Computed values

r2SCAN+U+rVV10 run on CuGa3O5 [C2/m], (100) surface finished: surface energy per unit area = 0.88 J/m²
r²SCAN run on LaNi2Zn3 [P6/mmm, No. 191] finished: B_0 = 105 GPa
r²SCAN run on Mg22Ti6O27 [Cmmm, No. 65] (remark: the magnetic order is undecided) finished: largest atomic magnetic moment = 0.06 μB, magnetic polarization J = 0.01 T, absolute value of the spin polarization at E_F = 23 %, energetic preference for ferromagnetism over the lowest-lying alternative ordering = 1 meV per magnetic atom
r2SCAN+rVV10 run on TaSeS [Pnma, No. 62], (1 0 0) facet finished: surface energy per unit area = 0.18 J/m²
r²SCAN run on VPd2 [Immm, No. 71] finished: formation enthalpy = -0.32 eV atom⁻¹
r²SCAN run on Ni9Be2Ge2As2 [Fmm2, No. 42] finished: average volume per atom = 11.2 A^3/atom
GGA-PBEsol run on Cu9Al [Pbcm, No. 57] finished: magnetization M = 0.00 Bohr magnetons per atom
r2SCAN+rVV10 run on Mg3In2Cl8 [P6_3/mmc, No. 194] finished: magnetization M = 0.00 Bohr magnetons per atom